formula  symmetry  system  method  remark  result
an O vacancy with added N near the interface of orthorhombic Hf0.5Zr0.5O2(100) on amorphous SiO2  -  0.3 Å into the orthorhombic Hf0.5Zr0.5O2 from interface 1  r2SCAN  one site in one model; shallow levels aren't counted; the passivant doesn't stay bonded at the defect; includes a wider rearrangement of the stack; a more oxidized form may be more stable; its depth differs with its charge  stable charge state with the Fermi level at the VBM of orthorhombic Hf0.5Zr0.5O2 5 e
F⁻-induced rupture of the Si–Si bond in the model SiGe cluster Si(OH)3-Si(SiH3)(GeH3)2 in water  -  3 additional explicit water molecules, 1 M etchant, associative mechanism  ωB97M-V/C-PCM//B3LYP-D4  this method missed its lab check; the change with temperature is unreliable  log10(k_Eyring/s⁻¹) per bond at 80 °C with 1 mol/L etchant 4.8
zircon (ZrSiO4)  -  point defect Y_Zr, total magnetization (μB): 2 for q = +1, 1 for q = 0  DD-r2SCAN  from an extrapolated curve; such values missed their lab check  Franck–Condon relaxation energy in charge state +1 after a vertical transition from charge state 0 1.21 eV; SHR in charge state +1, from the geometry of charge state 0 28
gas-phase ion-pair formation e⁻ + Ni(vtms)(CO)3 → Ni(CO)3⁻ + SiMe3(vinyl)⁺ + e⁻  -  vtms: vinyltrimethylsilane  ωB97M-V//ωB97X-D3(BJ)  not checked against measurements; the double hybrid and the other functionals disagree  minimum energy thermochemically required for the reaction at 0 K 8.95 eV
beta-gallium sesquioxide  -  nearest-neighbor Al_Ga–Ca_Ga pair, charge +1, spin 1, on the Ga site with 6 O at a mean 2.00 Å and the Ga site with 6 O at a mean 2.00 Å, about C1 symmetry  PBEsol on HSE06 geometries  -  combined contribution of all aluminum atoms to the net spin magnetisation -0.01 electrons; combined contribution of all calcium atoms to the net spin magnetisation -0.01 electrons; combined contribution of all gallium atoms to the net spin magnetisation -0.02 electrons; combined contribution of all oxygen atoms to the net spin magnetisation 2.03 electrons
monoclinic zirconium(IV) oxide  -  nearest-neighbor Nb_Zr–Si_Zr pair, charge -1, spin 1, about C1 symmetry, nucleus: O with 3 Zr at 2.13 to 2.25 Å and 1 Nb at 2.21 Å, 2.21 Å from the atom with the most spin  PBEsol on HSE06 geometries  -  a_iso(¹⁷O) 2.35 MHz; uniaxial hyperfine constant b of the oxygen-17 nucleus (A∥ = a + 2b) 1.46 MHz; ¹⁷O nuclear quadrupole coupling e²Qq/h -1.03 MHz; net unpaired spin inside the atomic Voronoi polyhedron 0.057 electrons
PtAl2  Fm-3m  interstitial N, under 1 bar each of NH3 and H2, if no compound forms  RPBE on rescaled r2SCAN geometries  not checked against measurements; the lowest interstitial has a host atom off its site, which may take a high barrier to reach; in the undisturbed crystal it would dissolve less, bind to vacancies much more strongly and perhaps move faster  log10 of the equilibrium concentration of dissolved N in atoms per host atom at 100 °C -17.0; log10 of the equilibrium concentration of dissolved N in atoms per host atom at 400 °C -8.4; log10 of the equilibrium concentration of dissolved N in atoms per host atom at 800 °C -4.2
monoclinic HfO2  P21/c  Sn on Hf's site next to Y on Hf's site, charge +1, spin 1, about C1 symmetry, nucleus: O with 1 Sn at 2.01 Å, 1 Hf at 2.10 Å, 1 O at 2.25 Å and 1 Y at 2.38 Å, 3.02 Å from the atom with the most spin  PBEsol on HSE06 geometries  -  a_iso(¹⁷O) -12.9 MHz; uniaxial hyperfine constant b of the oxygen-17 nucleus (A∥ = a + 2b) -24.3 MHz; ¹⁷O nuclear quadrupole coupling e²Qq/h 5.48 MHz; net unpaired spin inside the atomic Voronoi polyhedron 0.344 electrons
cleavage of the Ga–N bond by aqueous HF2⁻ in the Ga(OH)2(H2O)-NHGa(OH)2(H2O) cluster model of GaN  -  extra explicit waters: 3, etchant: 1 M, path: new group binds to the metal first  ωB97M-V/SMD//B3LYP-D4  this method missed its lab check; includes the metal's uptake of water; the metal may hold too few waters; forms with a further bridge, which can be much lower, were left out  product complex (PC) electronic energy relative to infinitely separated reactants -131.8 kJ mol⁻¹
adsorbed Pt monomer on compressively strained W(110) (3%, biaxial)  -  -  transition-state theory on RPBE with r2SCAN+rVV10's prefactor  not checked against measurements  hopping rate per path in the easiest direction at 25 °C 110 s⁻¹; hopping rate per path in the easiest direction at 100 °C 11000 s⁻¹; hopping rate per path in the easiest direction at 250 °C 2.1e+06 s⁻¹; hopping rate per path in the easiest direction at 400 °C 3.9e+07 s⁻¹
gas-phase protolysis Ti(N(CH3)2)3Cp + HCl → Ti(N(CH3)2)3Cl + CpH  -  -  ωB97M-V on a saddle from the learned potential OrbMol-v2  not checked against measurements; DFT didn't confirm this saddle  singlet TS electronic energy with respect to the isolated reactants 100.9 kJ mol⁻¹
ordered GeSe0.25S0.75  P-1  point defect W_Ge, ordered compound, not a random alloy, Wyckoff site 2i, 3 × S at d_avg = 2.44 Å  G₀W₀@r2SCAN + r2SCAN+rVV10 relaxation energies  spin-orbit coupling matters here, and is left out; less sure for a partly filled d or f shell; not converged with the cell's size; not checked against measurements  (-/2-) level relative to the valence band maximum 1.31 eV